Hf2Ge [P-62m] / r2SCAN / lattice parameter a 7.342 angstrom / unit-cell edge length c 3.743 angstrom
Ga5P2Sb3 [Imm2], (100) surface plane, 6.2 Å thick layer / HSE06 / ionization potential 5.30 eV
W2Ru4IrPt [Amm2] / MACE-MPA-0 (machine-learned potential) / V/N 14.6 Å3/atom
RaAlO6I [P312], neutral I self-interstitial (I_i), supercell size: 27 atoms / PBEsol (remark: doubtful: the cell's symmetry or starting geometry may have kept it from a lower structure) / total magnetic moment per cell 1 Bohr magnetons / highest spin magnetic moment among all atomic sites 0.404 Bohr magnetons
TaSi2 [P3_212], Ti-on-Si substitution (Ti_Si), 1 out of 18 / PBEsol / substitution energy E_sub 1.10 eV
Ta7Ir6 [R-3m], W-on-Ta substitution (W_Ta) (15-fold site), 1 out of 28 / r2SCAN+SOC / N(E) within ~0.4 eV of E_F 0.741 states/eV per atom
L10 TiAl, Cr-on-Al substitution (Cr_Al), 1 out of 16 / PBEsol / N(E) within ~0.4 eV of E_F 0.883 states/eV per atom
Ba2TiO4 [P2_1/c] / DD-PBE0 / computed largest gap near E_F 6.732 eV / computed gap between the highest occupied and lowest unoccupied levels 6.732 eV